Calculated properties

Formula	Symmetry	System	Method	Result
C2 Ga1 V4	Cmcm	-	r2SCAN+SOC	near-Fermi-level density of states (DOS, window half-width ≈ 0.4 eV) 0.598 states/eV per atom
As1 Se3 Tl1 (1 0 0) surface	P21	19.1 Å slab	DFT-HSE06	computed band-gap energy 1.42 eV
C1 Sc5 (11-20) surface	R-3m	8.1 Å slab	r2SCAN+D3(BJ)	near-Fermi-level density of states (DOS, window half-width ≈ 0.2 eV) 1.336 states/eV per atom
Ag2 Ge1 In2 O6	C2/m	-	r2SCAN+D3(BJ)-ATM	hole effective mass (harmonic mean over directions) 1.639 m_0